r²SCAN+rVV10 predicts that Na₃BiO(OH)₄·2H₂O (P-1) has a conduction-band effective mass of 1.80 m₀.
r²SCAN+rVV10 gives BaSrPtSi (R3m) a C_abs/V of a small sphere in water (400–700 nm) of 41 μm²/μm³ and a C_abs/V of a small sphere in water (700–1350 nm) of 7.5 μm²/μm³.